rev-vdW-DF2 run on Ru(cyclo[CCHCHCHCH])(C2H5)(CO)2* on the Ru(0001) surface (remark: a ligand is bound by another atom than usual) finished: q_Bader(ads) = -0.91 e, ΔWF on adsorption, 1.59 nm² per adsorbate = -0.62 eV, harmonic ν_max of the adsorbate = 3107 cm-1
PBE0-D3(BJ) on r²SCAN+rVV10 geometries run on Si52N56H16 model of Si-rich a-SiN:H with 13% hydrogen content, reaction Si-N + HF → Si-F + H-N of one molecule with one Si-N bond, one site selected for a low TS, d(Si–N) = 1.75 Å, neighbors: 3 N + 1 Si (attacked Si), 3 Si (leaving N), ∠Si–N–Si = 113°, 116° from this bond (remark: the glass is a bond-switching model; the attacked bond doesn't fully break) finished: calculated Eg (Γ point, TS) = 4.08 eV, calculated Γ-point band gap of the product supercell = 4.08 eV
PBEsol run on wz-AlN:Be,Ge with 8.33% Be and 8.33% Ge as percentages of all cation sites, fully relaxed Al40Be4Ge4N48 supercell, one special quasi-random structure (remark: the same calculation in r2SCAN+rVV10 missed its lab check) finished: ε∞ (E ⊥ c) = 4.71, ion-clamped dielectric constant parallel to c = 4.97
RPBE-D3//r²SCAN+rVV10 run on ClF3 adsorbed on hydroxylated wurtzite ZnO(10-10), with 3.0 terminal OH, 3.0 bridging OH and 3.0 H2O per nm², coverage 0.75 per nm², intact (remark: not checked against measurements; partly dissociated, with a bond stretched by over 18%; at best metastable, as a reacted form is lower in r2SCAN+rVV10; a bond of the surface opens) finished: adsorption energy, defined as E(adsorbate/surface) − E(surface) − E(free adsorbate) = -0.92 eV
ωB97X-D3(BJ) run on ligand-exchange intermediate for MoBr4(g) + AlCl3(g) → MoBr3Cl(g) + AlBrCl2(g), S = 1, with both the original and the newly formed bonds finished: Mo-Br bond length (bond that breaks during the reaction) = 2.49 angstrom, Mayer bond order of the reaction's scissile Mo–Br bond = 0.79, Al-Cl bond length (bond that breaks during the reaction) = 2.18 angstrom, Mayer bond order of the reaction's scissile Al–Cl bond = 0.82, Mo-Cl bond distance (bond that forms during the reaction) = 2.58 angstrom, bond order (Mayer) of the Mo–Cl bond formed on going from reactants to products = 0.50
scalar-relativistic MP2 run on isolated neutral Na–Bi atom pair, lowest-energy electronic solution found, vs. two non-interacting atoms (remark: not checked against measurements) finished: interaction potential at an internuclear distance of 0.35 Å = 3798.6 eV, interaction potential at an internuclear distance of 0.4 Å = 2667.0 eV, interaction potential at an internuclear distance of 0.45 Å = 1915.7 eV, interaction potential at an internuclear distance of 0.5 Å = 1399.0 eV, interaction potential at an internuclear distance of 0.6 Å = 785.6 eV, interaction potential at an internuclear distance of 0.7 Å = 471.8 eV
ωB97X-D3(BJ) run on reactant complex of the gas-phase reaction Mo(CO)5 + cyclo[NHSiH2NHSiH2] → MoH(cyclo[NSiH2NHSiH2])(CO)5, singlet; second reactant: a molecular model of a silazane ring of two Si; surface modeled: silicon nitride finished: Σq_Hirshfeld (atoms of reactant 1) = -0.15 e
HSE06+rVV10 on r²SCAN+rVV10 geometries run on one Sr atom on free-standing graphene with a Stone-Wales defect (remark: not checked against measurements) finished: through-sheet diffusion barrier from where the atom lands = 11.01 eV
harmonic transition-state theory on optB88-vdW//rev-vdW-DF2 run on the reaction HF* → F* + H* on Mo(110) precovered with 11.6 C per nm², 1.12 nm² cell (remark: the same calculation in rev-vdW-DF2 missed its lab check on clean surfaces' barriers; the surface itself rearranges; the layer rearranges into a lower form than its reference; an adsorbed state may be short-lived; the layer has a lower arrangement that the search missed; counts from the reactant's rearranged layer; the search may have missed a lower arrangement of the layer; may include a further rebuilding of the surface) finished: log10(kf/s⁻¹) at 200 °C = 9.1, log10(kf/s⁻¹) at 300 °C = 9.7, log10(kf/s⁻¹) at 400 °C = 10.1
harmonic transition-state theory on rev-vdW-DF2 run on dissociation of adsorbed RhCl(PF3)2 into adsorbed Rh(PF3)2 and Cl on Cl-precovered Rh(111) (6.4 Cl atoms per nm²), 1.57 nm² surface supercell (remark: this method missed its lab check on clean surfaces' barriers; any barrier to entering the layer is left out; may be too fast, as any rise to the separated fragments isn't counted) finished: log10 of the reactive sticking coefficient at 300 °C, neglecting site blocking by the layer = 0.0
r²SCAN run on amorphous InGaZnO4 (cooled at 270 K/ps), Zn atom (bonded to 4 O at 1.85 to 2.09 Å), defect-free, quenched sample 2 (remark: such values missed their lab check; a learned potential made the glass) finished: nuclear quadrupole coupling constant C_Q of ⁶⁷Zn = -38.1 MHz, quadrupolar asymmetry = 0.24
TASK run on V_O near the SiO2/Si0.5Ge0.5(001) interface, Si0.5Ge0.5 strained to Si, 5.6 Å from interface 2 in a-SiO2, coordinated by 2 Si (remark: one site in one model; shallow levels aren't counted) finished: equilibrium defect charge state across the full band gap of Si0.5Ge0.5 = 0.00 e
r²SCAN run on P at the Ir/TiN coincidence phase boundary with (111) planes facing each other and Ti-terminated TiN, interfacial solute density of one atom per 1.02 nm², 16:13 surface cells in coincidence at 13.9°, TiN side strained by 0.8% and 0.8% (remark: not checked against measurements; an idealized interface, with no sites tried inside the TiN; the conductor would break within itself first) finished: surface segregation energy E_seg^surf relative to substitution in bulk Ir, solute on the Ir fracture surface (negative if bound) = -3.57 eV
harmonic transition-state theory on rev-vdW-DF2 run on the reaction CCHCO* → CHC* + CO* on Ir(111) (remark: this method missed its lab check on barriers) finished: log10(kf/s⁻¹) at 200 °C = 6.9, log10(kf/s⁻¹) at 300 °C = 8.1, log10(kf/s⁻¹) at 400 °C = 8.9, log10 of the reverse rate coefficient in s⁻¹ per surface site at 300 °C, for unit coverages of the reacting species = 2.9
PBEsol run on oxygen vacancy defect in an amorphous Al2O3 capacitor with top and bottom W(110) electrodes, at interface 1, 1.4 Å away from the last atomic plane of the electrode, bonded to 1×Al and 3×W, 8.8×10¹³ cm⁻² (remark: one site in one model; not checked against measurements) finished: defect formation energy, EF set by the metal electrode, μ from the total energy of the O2 molecule = 4.46 eV, scavenging energy for moving this site's O to an interstitial site inside the electrode (negative = favourable) = 4.54 eV
detailed balance with unit sticking on RPBE//rev-vdW-DF2 run on adsorbed CH3 species on the N-terminated (10-11) facet of ε-phase TaN (remark: the same calculation in rev-vdW-DF2 missed its lab check on binding energies) finished: log10 of the thermal desorption rate constant k_des in s⁻¹ at 200 °C = -7.7, log10 of the thermal desorption rate constant k_des in s⁻¹ at 300 °C = -3.7, log10 of the thermal desorption rate constant k_des in s⁻¹ at 400 °C = -0.8
ωB97M-V//ωB97X-D3(BJ) run on the gas-phase dissociative electron attachment e⁻ + PH(NMe2) → PH⁻ + NMe2 (remark: not checked against measurements) finished: 0 K thermochemical limit for the reaction = 1.97 eV
PBE0-D3(BJ)//ωB97X-D3(BJ) run on electron-induced dipolar dissociation of gaseous Pt(CO)2(PF3) into Pt(CO)2⁺ and PF3⁻ (remark: not checked against measurements) finished: 0 K thermochemical limit for the reaction = 10.34 eV
HSE06 run on ordered Ga0.125Al0.875N (space group Cm), point defect Zr_Ga, chemically ordered alloy finished: nearest-neighbor Zr-N distance (charge state +1) = 2.03 angstrom, distance of the Zr atom from the lattice site, charge +1 = 0.07 angstrom, nearest-neighbor Zr-N distance (charge state 0) = 2.04 angstrom, distance of the Zr atom from the lattice site, charge 0 = 0.23 angstrom, nearest-neighbor Zr-N distance (charge state -1) = 2.13 angstrom, distance of the Zr atom from the lattice site, charge -1 = 0.37 angstrom
HSE06 run on rhombohedral BaTiO3, point defect Cu_Ba (remark: less sure for a partly filled d or f shell; the host's gap is unsure; this method missed its lab check) finished: (+/0) charge transition level above the VBM = 1.36 eV, donor ionization energy (+/0) = 2.93 eV, acceptor ionization energy (0/-) = 2.68 eV, (0/-) charge transition level below the CBM = 1.61 eV
PBEsol run on clean AlN(10-10), band of the wag of NH2 bonded to Al and N (one mode per cell) at the reacting site after the step N2H4(g) → N2H3* + H* (at two bonded surface atoms (bare Al and bare N)), 1.2 nm² cell (remark: the product may have lower forms) finished: harmonic vibrational frequency = 1155 cm-1
ωB97M-V//r²SCAN+rVV10 run on amorphous HfO2 surface bearing 6.7 OH groups per nm², reaction O-H* + Hf(MeCp)2Me(OMe) → O-Hf(MeCp)2(OMe)* + CH4 (Hf(MeCp)2Me(OMe) = methoxo(methyl)bis(methylcyclopentadienyl)hafnium) at a full inhibitor layer of trimethoxy(propyl)silane (bound by Si(nPr)(OMe)3 + H* → SiC5H13O2* + CH4O; 2.5 per nm²), 1.19 nm² surface unit cell (remark: not checked against measurements; from a constrained structure, not a true saddle; one patch of a glass that a learned potential made) finished: apparent activation energy relative to the separated reactants = 4.15 eV, Ea from the adsorbed state = 5.13 eV, inhibitor-induced shift in transition-state energy (inhibited minus uninhibited surface, each at its best site) = 4.64 eV
r²SCAN+rVV10 run on a 4-atom Rh cluster on Si(111), with one CH3 on each top Si atom, lowest form found, unreacted with the surface (remark: this method missed its lab check; may include a change of the surface itself; an atom lies within the surface; includes the cost of raising sunken adatoms to the surface; rests on an intact structure that is metastable against reacting with the surface) finished: energy gain per atom on clustering of isolated adatoms (positive if clustering is favourable) = -2.05 eV, detachment energy of one atom to an isolated adatom = -1.58 eV
r²SCAN run on indium gallium oxide (amorphous, 3 In per 1 Ga), O atom (of a hydroxyl; neighbours In at 2.15 Å (which has 6 O), In at 2.27 Å (5 O); H at 0.967 Å; 0.97 Å from the defect) at interstitial H (charge -1; as a hydroxyl; nearest metals In at 2.5 Å, In at 2.7 Å, In at 2.7 Å, In at 2.7 Å and In at 2.8 Å) (remark: not checked against measurements; a learned potential made the glass; it may ionize in a larger cell; metals trap two of the electrons, and in HSE06 such forms are almost never as stable as charge +1; without the cell's charged background, about 0.2 eV higher per unit of positive charge; with the core hole its sign may differ) finished: initial-state ΔBE(O 1s) vs. the O mean in the defect-free film = 0.10 eV, initial-state O 1s core-level binding energy shift relative to the same atom in the defect-free structure = 0.40 eV